Calculated properties

When Sn₂V₅Zr (P4̄m2, tetragonal) is calculated with PET-OMat-S (machine-learned potential), the volume is 17 Å³/atom.
We ran HSE06 on ZnMgSi (F4̄3m, cubic) and found that its highest zone-centre vibration of the computed cell is 318.3 cm⁻¹.
When Co₃Ni₂ (I4/mmm, tetragonal) is calculated with r²SCAN, the density of states within about 0.2 eV of the Fermi level is 0.793 states/eV per atom, the spin polarisation near the Fermi level is -66.39 %, the elastic constant C11 is 223.3 GPa, the elastic constant C12 is 237.1 GPa, the elastic constant C13 is 160.5 GPa and the elastic constant C33 is 333.6 GPa.
When Na₂TeCl₂Br₄ (I4/m, tetragonal) is calculated with r²SCAN (remark: doubtful: it relaxed to a cell whose proportions differ from the given one's by over 8%), the hole mass (harmonic mean over directions) is 1.749 m_e.